{"formula": "H interstitial (H_i) near the interface, o-Hf0.5Zr0.5O2(100) on a-SiO2", "case": "2.7 Å from interface 2 in a-SiO2, bonded to 1 O for q = +1 and to 1 Si + 1 Zr for q = -1", "xc": "HSE06 hybrid DFT", "remark": "one site in one model; its depth differs with its charge; this method missed its lab check; includes rebonding", "ΔQ between the relaxed geometries of charge states +1 and -1 [amu^½ Å]": 10.1}
{"formula": "hydrogen-terminated Si0.5Ge0.5(100) (2×1 reconstruction, one hydrogen atom at each end of every dimer)", "case": "gain peak (mostly the Ge-H stretch of GeH bonded to two Ge and Si) in the infrared difference spectrum (after less before, reacting groups only, field normal to the surface, 20 cm-1 line width) of the step Si-H* + Hf(NMe2)4 → Si-Hf(NMe2)3* + HNMe2, in-plane cell area of 1.2 nm²", "xc": "r2SCAN+rVV10", "remark": "one random arrangement of the alloy; the product may have lower forms", "vibrational frequency in the harmonic approximation [cm^-1]": 2020}